Simulation summary

We ran PBE0-D3(BJ)/SMD//B3LYP-D4 on the aqueous cleavage of the Al-O bond of Al(OH)F(H2O)-OAl(OH)2(H2O) (a cluster model of Al2O3) by H3PO4 (3 further explicit waters, etchant at 1 mol/L, a path on which the metal first binds the new group) (remark: this method missed its lab check; the change with temperature is unreliable; the metal has fewer neighbors than in many solids, so may react far more easily than its film; the metal may hold too few waters; ωB97M-V's barriers on metals are below measured ones; forms with a further bridge, which can be much lower, were left out) and found that its base-10 logarithm of the per-bond Eyring rate in s⁻¹ at 80 °C and an etchant concentration of 1 mol L⁻¹ is 6.5 and its base-10 logarithm of the per-bond Eyring rate in s⁻¹ at 160 °C and an etchant concentration of 1 mol L⁻¹ is 7.8.
We ran r²SCAN+rVV10 on Sr-doped antipolar orthorhombic Pbca HfO2 with 6.25% Sr on the cation sites and 3.12% charge-compensating O vacancies on the O sites (0 GPa, Hf30Sr2O62 quasirandom supercell, single configuration) (remark: not checked against measurements) and found that its relative energy (polar Pca2_1 phase = 0) is -25.4 meV per formula unit.
We ran optB88-vdW//rev-vdW-DF2 on the reaction Ru(C6H6)(chd)* → Ru(C6H6)* + chd* on Ru(0001) precovered with 7.5 H per nm² (1.59 nm² cell, chd: 1,3-cyclohexadiene) (remark: the same calculation in rev-vdW-DF2 missed its lab check on clean surfaces' barriers; the clean surface's value is doubtful; only an estimate, as no saddle converged; it binds differently on the clean surface) and found that its coverage-induced shift of the transition-state energy from its clean-surface value, both relative to the gas phase is 1.85 eV.
When gaseous pyrrole⁺ (doublet, cation of: pyrrole) is calculated with ωB97X-D3(BJ), the min. signed Hirshfeld charge on one CH unit is 0.12 e, the highest net charge on an individual CH group from Hirshfeld population analysis is 0.28 e, the net charge on the NH group from Hirshfeld population analysis is 0.19 e, the min. Hirshfeld spin on one CH group is 0.1, the highest CH group spin population (Hirshfeld) is 0.40 and the Hirshfeld N_α − N_β for the NH group is 0.01.
We ran ωB97M-V//ωB97X-D3(BJ) on the gas-phase dissociative ionization e⁻ + CoCl2(py) → CoCl(py)⁺ + Cl + 2 e⁻ (py: pyridine) (remark: not checked against measurements) and found that its thermodynamic energy threshold E_thr at 0 K is 10.67 eV.
When the reaction H2(g) → H* + H* (dissociative adsorption; H goes to the In adatom and H to the In rest atom) at an adatom and the nearest rest atom (bare In and bare In) on 2×2 In adatom structure of clean InN(0001) (surface supercell of 1.30 nm²) is calculated with r²SCAN+rVV10 (remark: the path was followed in a higher electronic state), the r(H-In) of the shorter of the two newly formed bonds in the final state is 1.74 Å and the r(H-In) of the longer of the two newly formed bonds in the final state is 2.05 Å.
We ran RPBE on 6-atom rhodium cluster on the (110) surface of tantalum (before reaction with the surface) (remark: the same calculation in r2SCAN+rVV10 missed its lab check) and found that its energy of the heaped or upright form less the flat-lying form is 3.30 eV.
We ran r²SCAN on HSE06 geometries on a substitutional Re impurity (Re(Si)) in Si-I (charge 0, spin 1/2, about D2d symmetry, nucleus: Si with 3 Si at 2.36 to 2.37 Å and 1 Re at 2.37 Å, 2.37 Å from the atom with the most spin, mean of 4 alike) (remark: a mean over unlike nuclei or directions; the isotropic part lacks core polarization) and found that its isotropic hyperfine constant a(²⁹Si) is 30.6 MHz and its anisotropic ²⁹Si hyperfine constant b (A∥ = a + 2b) is 0.62 MHz.
We ran r²SCAN+rVV10 on (Ca, Hf)-codoped w-AlN with Ca on 16.7% and Hf on 16.7% of cation sites ((0001) film, +2% biaxial strain, one Al32Ca8Hf8N48 SQS) (remark: not checked against measurements) and found that its piezoelectrically stiffened longitudinal sound velocity along the c axis is 7.09 km/s.
When a Ga atom (bonded to 4 O; 3.50 Å from the defect) at interstitial H (charge -1; as H on metal; nearest metals Zn at 1.6 Å, Zn at 1.8 Å, Ga at 2.6 Å, Zn at 2.7 Å and In at 3.2 Å) in glassy InGaZnO4 is calculated with HSE06 on r²SCAN geometries (remark: such values missed their lab check; a learned potential made the glass; usually not the lowest form at this charge; the sign means little, as η is near 1), the ⁷¹Ga C_Q is -18.0 MHz.
We ran PBEsol on r²SCAN geometries on W migration by the interstitial mechanism in Ti5Si3 [P63/mcm] (remark: not checked against measurements) and found that its diffusion barrier along [001] is 0.83 eV, its activation energy for migration in three dimensions is 3.06 eV, its E_sol of W at the highest saddle point (μ_W = E_bulk) is 3.69 eV, its energy of the true interstitial relative to the lowest-energy configuration, in which it occupies a host site is 0.31 eV and its migration barrier for purely interstitial diffusion, without occupying a host lattice site is 0.52 eV.
When Ni migration by the vacancy mechanism in Rh [Fm-3m] (path: the lowest for long-range travel, on Rh's site, paired with a vacancy of Rh) is calculated with RPBE (remark: the same calculation in PBEsol missed its lab check), the lowest principal value of the elastic dipole difference, saddle point minus orientation-averaged ground state (positive = expansive) is -0.3 eV, the intermediate principal value of the saddle-point elastic dipole tensor relative to the orientation-averaged ground state (positive = expansive) is 0.9 eV and the max. principal value of the migration dipole tensor, transition state minus orientational average of the ground state (> 0 for expansion) is 10.0 eV.
We ran ωB97M-V//ωB97X-D3(BJ) on gaseous Si(SiCl3) (name: (trichlorosilyl)silicon) (remark: not checked against measurements) and found that its vertical IP is 7.63 eV, its adiabatic ionization energy (rearranged cation) is 7.24 eV, its vertical EA is 1.27 eV, its adiabatic electron affinity (EA_a) is 2.34 eV and its E(neutral) − E(anion) at the anion's equilibrium geometry is 2.72 eV.
When a Si atom (bonded to 1 F at 1.57 Å and 3 O at 1.60 Å; bonded to the added F; 3.7 Å into the amorphous SiO2 from the interface) at an O dangling bond (backed by one Si) with F in place of the O (charge 0; 3.9 Å into the amorphous SiO2 from the interface) in a stack of SiO2/Si(001) interface is calculated with r²SCAN ΔSCF on HSE06 geometries (remark: atoms' shifts narrowly missed their lab check; one small model of the interface; the frozen core made Si's shifts 12% too large in test molecules; includes this model's interface dipole), the Si 2p core-level shift relative to the mean binding energy inside defect-free Si is 4.43 eV.
We ran RPBE + defect scattering theory on a substitutional Au impurity (Au(Nb)) in Nb [Im-3m, no. 229] and found that its dilute-limit defect resistivity per at.% is 3.28 μΩ cm per at.%.
We ran r2SCAN on a substitutional Si impurity at the Al site (Si(Al)) in AlCu [C2/m, no. 12] (Al site, Wyckoff position 2d, β = 125°) and found that its relaxation volume in a 240-site supercell is -2.3 Å3, its distance from the point-defect atom to the closest copper atom is 2.33 Å and its Bader charge of the Si defect atom is -0.48 e.
We ran scalar-relativistic r²SCAN on an isolated pair of neutral Ar and Xe atoms (lowest electronic state found, positive if the Xe end is positive) and found that its dipole moment function μ(R) at R = 2 Å is -1.98 D, its dipole moment function μ(R) at R = 2.2 Å is -1.38 D, its dipole moment function μ(R) at R = 2.4 Å is -0.92 D, its dipole moment function μ(R) at R = 2.6 Å is -0.60 D, its dipole moment function μ(R) at R = 2.8 Å is -0.39 D and its dipole moment function μ(R) at R = 3 Å is -0.25 D.
We ran HSE06-D3(BJ) on r²SCAN+rVV10 geometries on an antiparallel SnSe2 bilayer at the midpoint of the sliding path from AbC AcB to AbC BaC (strain: -4% biaxial, stacking order: bottom → top, anions: uppercase) (remark: not checked against measurements; sensitive to the layer spacing, which this method didn't relax) and found that its ΔE vs. AbC AcB stacking is 24.66 meV per unit cell.
We ran rev-vdW-DF2 on the Cl-elimination step SiCl2N(C(CH3)(NCH3))(CH3)(ad) → SiClN(C(CH3)(NCH3))(CH3)(ad) + Cl(ad) on the Co/Si termination of CoSi(100) (remark: this method missed its lab check) and found that its activation energy from the adsorbed reactant is 0.71 eV.
We ran HSE06 ΔSCF on r²SCAN+rVV10 geometries on a Hf atom (in Cl3Hf; bonded to 3 Cl, and to 3 O of the surface) of the adsorbed product of the step O-H* + HfCl4 → O-HfCl3* + HCl on 4H-SiC(0001) with each outermost Si capped by one OH (adsorption density 1.02 nm⁻²) (remark: not checked against measurements; an idealized termination; the product may have lower forms; less sure for a transition metal in a compound) and found that its Hf 4f7/2 binding energy shift relative to Hf bonded to 4 Cl in gas-phase HfCl4 is -2.47 eV.
We ran r²SCAN on r²SCAN+rVV10 geometries on a surface Zr atom (bonded to 6 O, and to Cl of the adsorbate; 1.6 Å below the adsorbate-free surface's top heavy atom; one of 2 alike) beside intact adsorbed HfCl4 on hydroxylated monoclinic ZrO2(-111) surface (4.5 bridging OH/nm²) (adsorption density 0.75 nm⁻²) (remark: a bond of the surface opens) and found that its initial-state Bader charge of Zr (no core hole) is 2.63 e, its final-state partial charge on Zr from Bader analysis, including the charge of the core hole is 2.67 e and its range (max − min) of Zr 3d5/2 shifts over like atoms in the initial-state approximation is 0.08 eV.
We ran rev-vdW-DF2 on AlH(CH3)Cl adspecies on the Al termination of RuAl(100) (remark: this method missed its lab check on binding energies) and found that its harmonic-oscillator adsorption free energy at 10 Pa, 200 °C is -0.87 eV, its harmonic-oscillator adsorption free energy at 10 Pa, 300 °C is -0.59 eV and its harmonic-oscillator adsorption free energy at 10 Pa, 400 °C is -0.32 eV.
When a freestanding [10-10]-oriented nanowire, 0.99 nm in diameter, of TaN [P-6m2, no. 187] (wire stoichiometry Ta18N18, 36 atoms in the 1D unit cell) is calculated with PBEsol on rescaled r²SCAN geometries, the highest atom-resolved magnetic moment is 0.32 μ_B, the algebraically smallest magnetic moment on any atom (largest moment defined as positive) is -0.20 μ_B and the Σμ_i over all atoms in the 36-atom cell is 0.95 μ_B.
We ran RPBE//rev-vdW-DF2 on Al3Ta(110)-Al surface carrying an atomic H adlayer (A = 1.4 nm²) (remark: not checked against measurements; at best metastable in rev-vdW-DF2; lies above a mixture of thinner and denser layers in rev-vdW-DF2) and found that its average formation energy per adsorbed species at 21.5 per square nanometre, relative to H2 in the gas phase is 0.11 eV.